First-principles data

SrSiN2 in Cmce
functional: DFT (r2SCAN)
distance between the nearest silicon and nitrogen atoms: 1.71 Å
distance between the nearest strontium and nitrogen atoms: 2.57 Å

Rb2PaU3O12 in R-3m
functional: DFT (r2SCAN)
Rb 4p PDOS per atom integrated over occupied states: 6.0
normalized first moment of the occupied Rb 4p projected density of states about EF: -11.71 eV
Pa 6d PDOS per atom integrated over occupied states: 1.5
normalized first moment of the occupied Pa 6d projected density of states about EF: -4.87 eV
Pa 5f PDOS per atom integrated over occupied states: 1.5
normalized first moment of the occupied Pa 5f projected density of states about EF: -3.61 eV

D0a MoNi3
functional: DFT (r2SCAN)
ρ × λ (worst axis): 28.7 ×10⁻¹⁶ Ω m²

C18H34N4O10U in P-1
functional: r2SCAN+rVV10
distance between the nearest hydrogen and carbon atoms: 1.09 Å
distance between the nearest nitrogen and oxygen atoms: 1.21 Å
distance between the nearest carbon and oxygen atoms: 1.26 Å
distance between the nearest nitrogen and carbon atoms: 1.33 Å
distance between the nearest uranium and oxygen atoms: 1.78 Å

Hf5ZrIn6 in Cmmm
functional: DFT (r2SCAN)
mean Bader atomic volume of hafnium: 18.6 Å^3
mean Bader atomic volume of zirconium: 17.9 Å^3
mean Bader atomic volume of indium: 24.4 Å^3

AgZn2 in Fd-3m
functional: DFT (r2SCAN)
average partial charge on silver by Bader partitioning: -0.13 e
average partial charge on zinc by Bader partitioning: 0.07 e

Nb3MoMn8 in P1
functional: DFT (r2SCAN)
elastic stiffness C45: -0.9 GPa
elastic stiffness C46: -2.9 GPa
elastic stiffness C56: -2.0 GPa

Ti3ZnCN in P-3m1
functional: DFT (r2SCAN)
remark: metallic, and in good metals electrons carry most of the heat
B/G: 1.43
longitudinal wave velocity: 7.72 km s⁻¹
sound velocity vT (shear mode): 4.64 km s⁻¹
average sound velocity: 5.13 km s⁻¹
θD: 663 K
κ_min: 1.8 W m-1 K-1

MgNbB4 in P6/mmm
functional: DFT (r2SCAN)
real part ε1 of the complex permittivity for 633 nm light: 0.64
ε″(633 nm): 19

La2NiGaO6 in C2/m
functional: r2SCAN+U
Ni local moment: 1.06 Bohr magnetons

Pt2AgIn in P4/mmm
functional: DFT (r2SCAN)
calculated band gap: 0.0 eV

TlVPS5 in C2/m
functional: DFT (r2SCAN)
me*: 5.10 m0

DyRh2B2C in I4/mmm
functional: DFT (r2SCAN)
real part ε1 of the complex permittivity for 633 nm light: 2.9
ε″(633 nm): 18

tetragonal SrC2
functional: DFT (r2SCAN)
electron effective mass mn* (density of states): 0.89 m0
conduction band effective density of states Nc at room temperature: 2.1e+19 cm⁻³
ΔE to next CB: 4.32 eV
mh*: 3.1 m0
hole density-of-states effective mass: 5.1 m0
300 K effective density of valence-band states NV: 2.9e+20 cm⁻³

La3NiGa3Ge2 in P-62m
functional: DFT (r2SCAN)
ε2^inter(3 eV): 18
ε2^inter(5 eV): 6.5

HoPtAl in Pnma
functional: DFT (r2SCAN)
mean Bader atomic volume of holmium: 15.8 Å^3
mean Bader atomic volume of platinum: 33.0 Å^3
mean Bader atomic volume of aluminum: 9.0 Å^3